Simulation summary

Task: estimate the HSE06 result for a (010)-oriented surface of monoclinic VInF$_{3}$ (vanadium indium fluoride) (space group C2/m, No. 12) (8.0 Å thin film).
Answer: IP 3.81 eV

Task: estimate the r²SCAN+D3(BJ) result for a sheet of Sn3GeS4Se4 (space group Pm) (2 layers).
Answer: IP 6.23 eV

Task: estimate the HSE12 result for $\mathrm{S_{Se}}^{0}$ in a sheet of Sn$_{3}$S$_{4}$Se$_{2}$ (supercell of 36 atoms) (remark: doubtful).
Answer: IP 7.14 eV

Task: estimate the vdW-DF2 result for an atomically thin sheet of rhombohedral La$_{2}$SeF$_{2}$Cl$_{2}$ (space group R-3m, No. 166) (2-layer-thick film).
Answer: IP 6.84 eV

Task: estimate the r²SCAN+D3(BJ) result for the (100) surface of BeZn3Te4 (space group I-42m) (8.9 Å film).
Answer: IP 5.61 eV

Q: What does r²SCAN give for a (110)-oriented tetragonal ordered InP$_{0.5}$Sb$_{0.5}$ surface (space group I-42d, No. 122) (8.8 Å thin film)?
A: The IP is 5.10 eV.

Task: estimate the r²SCAN+SOC result for a (11-20)-oriented surface of hexagonal SrAs (strontium arsenide) (space group P-6m2, No. 187) (12.0 Å thin film).
Answer: IP 2.64 eV

Q: What does r²SCAN+SOC give for a (101)-oriented surface of tetragonal PtTe (platinum telluride) (space group P4$_{2}$/mmc, No. 131) (13.6 Å thin film)?
A: The IP is 4.90 eV.

Task: estimate the r²SCAN+SOC result for a (001)-oriented surface of monoclinic TiSnS$_{4}$ (titanium tin sulfide) (space group P2$_{1}$/c, No. 14) (9.1 Å thin film).
Answer: IP 5.50 eV

Q: What does HSE06 give for a (11-20)-oriented hexagonal ordered Sc$_{2}$CS$_{0.5}$Se$_{0.5}$ surface (space group P-6m2, No. 187) (8.6 Å thin film)?
A: The IP is 4.60 eV.

Task: estimate the PBEsol+D3(BJ) result for a (100)-oriented surface of orthorhombic CdTe (cadmium telluride) (space group Pnma, No. 62) (14.1 Å thin film).
Answer: IP 5.67 eV
When CdTe (phase not stated) is measured, the ionisation energy is 5.78 eV (p-type, quoted as hole affinity).

Task: estimate the PBEsol result for a (010)-oriented orthorhombic Na$_{3}$Sr$_{2}$CaSb$_{2}$Bi surface (space group Amm2, No. 38) (13.9 Å thin film).
Answer: IP 2.70 eV